Simulation summary

With PBE+D3(BJ), we obtain for ordered GaTe₀.₅Se₀.₂₅S₀.₂₅ (P3m1, #156) (ordered P3m1 structure with 12% unlike-atom pairs) a density of 5.089 g/cm³, a mean distance to the nearest neighbour of 2.494 Å, a lattice constant a of 3.892 Å and a lattice constant c of 32.10 Å.